Computed values

α-cristobalite SiO2(101) with 4.9 single silanols per nm², band of the Si-O stretch of OH bonded to Hf and Si (one mode per cell) at the reacting site after the step O-Hf(OMe)3* + H2S → O-Hf(OMe)2(SH)* + MeOH (earlier: Hf(OMe)4 monomer binds at O-H and loses OMe as MeOH), 1.6 nm² cell
functional: r²SCAN+rVV10
remark: the product may have lower forms
average interatomic distance in the bonds that stretch: 1.672 angstrom
longitudinal interatomic force constant (Cartesian IFC) of the bond: 19.4 eV/Å²

a-InGaZnO4 (6.9 OH/nm²), band of the O-H stretch of hydrogen-bonded OH bonded to two Zn (one mode per cell) at the reacting site after the step O-H* + Si(OEt)4 → O-Si(OEt)3* + EtOH, simulation cell of 1.2 nm²
functional: DFT-PBEsol
remark: one small patch, and a learned potential made the glass; the product may have lower forms
average interatomic distance in the bonds that stretch: 0.991 angstrom